First-principles data

crystal & space group & system & theory & remark & result \\
\hline
alpha-Al$_2$O$_3$ & - & As$_{\mathrm{Al}}$ defect, M$_{tot}$ = 1 μ_B at q = -3, M$_{tot}$ = 0 μ_B at q = -4, metastable state at q = -4 & HSE06 & one charge is never the lowest (negative U); an unsure charge correction & transition level above valence band (-3/-4) 7.39 eV; transition level below conduction band (-3/-4) 0.73 eV \\
rutile TiO$_2$ & - & Au$_{\mathrm{Ti}}$ defect, M$_{tot}$ = 1 μ_B at q = -2, M$_{tot}$ = 0 μ_B at q = -3, metastable state at q = -2 & r2SCAN & depends on the cell's size; a lower state was found; this method missed its lab check & transition level above valence band (-2/-3) 1.69 eV; transition level below conduction band (-2/-3) 0.52 eV \\
beta-Ga2O3 & C2/m & Ca on Ga's site next to Si on Ga's site, in its lowest form at each charge & HSEsol & not checked against measurements & transition level above valence band (+1/0) 0.43 eV; pressure coefficient of the transition level's height above the valence band (+1/0) -3 meV/GPa; pressure coefficient of the transition level's depth below the conduction band (+1/0) 47 meV/GPa \\
wurtzite AlN & - & N$_{\mathrm{i}}$–Hf$_{\mathrm{Al}}$, global-minimum configuration found for each charge state & DD-r²SCAN & not checked against measurements & transition level above valence band (+1/0) 2.35 eV; pressure coefficient of the transition level's height above the valence band (+1/0) -4 meV/GPa; pressure coefficient of the transition level's depth below the conduction band (+1/0) 48 meV/GPa \\
4H-SiC & P6$_3$mc & F$_{\mathrm{i}}$–V$_{\mathrm{Si}}$, hexagonal Si site, spin moment 1 μB in charge state 0 and 2 μB in charge state -1 & HSE06 & the spin is unsure; may be a broken-symmetry spin state & transition level above valence band (0/-1) 1.87 eV; transition level below conduction band (0/-1) 1.27 eV \\
Ga3AlP4 & P-43m & Re on Ga's site, an ordered alloy & HSE06 & spin-orbit coupling matters here, and is left out; less sure for a partly filled d or f shell & transition level above valence band (+1/0) 0.59 eV; transition level below conduction band (+1/0) 1.70 eV; transition level above valence band (0/-1) 1.88 eV; transition level below conduction band (0/-1) 0.41 eV \\
Cl adatom on free-standing monolayer BiOCl & - & - & dielectric-dependent range-separated hybrid r²SCAN & the defect holds the carrier little better than the perfect sheet does; a charge is only barely stable; such values missed their lab check & transition level above valence band (-1/-2) 4.85 eV; transition level below conduction band (-1/-2) 0.08 eV; transition level relative to the vacuum level (-1/-2) -3.95 eV \\
Re substitutional at the Sn site of freestanding single-layer 1T-SnS$_2$ & - & - & HSE06 & such values missed their lab check & transition level above valence band (-1/-2) 2.91 eV; transition level below conduction band (-1/-2) -0.39 eV; transition level relative to the vacuum level (-1/-2) -4.53 eV \\
β-Si$_3$N$_4$ & - & Si$_{\mathrm{N}}$–Al$_{\mathrm{Si}}$, on N bonded to 3 Si at 1.73 Å on average, magnetization 0 μB per cell at charge 0 and 1 μB per cell at charge -1, not the lowest-energy form at charge -1 & r2SCAN & one charge is never the lowest (negative U); the pair isn't bound at some charges; this method missed its lab check & transition level above valence band (0/-1) 3.56 eV; transition level below conduction band (0/-1) 1.43 eV \\
alpha-quartz SiO$_2$ & - & S$_{\mathrm{O}}$ defect & HSE06 & the carriers may be the host's own; a charge may not be stable; the host's gap may be too narrow & transition level above valence band (+2/+1) 0.69 eV; transition level below conduction band (+2/+1) 7.13 eV \\
MgO & Fm-3m & N$_{\mathrm{O}}$ defect, spin-polarized, total moment 2 μB at charge state +1 and 1 μB at charge state 0 & HISS & this method missed its lab check & transition level above valence band (+1/0) 1.63 eV; transition level below conduction band (+1/0) 6.18 eV \\
InAl3P4 & P-43m & interstitial Fe, an ordered alloy & r²SCAN with HSE06 band edges & a lower state may be missing; less sure for a partly filled d or f shell; a charge may not be stable; an unsure finite-size correction; the host's gap may be too narrow & transition level above valence band (+3/+2) 0.09 eV; transition level below conduction band (+3/+2) 2.31 eV \\